Calculated properties

revTPSS predicts that Cu2ZnSnO4 (P-3m1) (remark: doubtful: it includes the strain energy of another functional's geometry) has a formation enthalpy of -0.8 eV atom⁻¹.